Computed values

According to r2SCAN+rVV10, an F atom (bonded to C, and to Zr of the surface) of intact adsorbed CHF3 on ZrO₂(1̄11) (monoclinic, clean surface) (coverage 0.75 per nm²) has an internuclear distance of the fluorine-carbon bond of 1.37 angstrom, a bond length between adsorbate F and surface Zr of 2.54 angstrom and a vertical distance above the highest heavy atom of the adsorbate-free surface of 1.3 angstrom.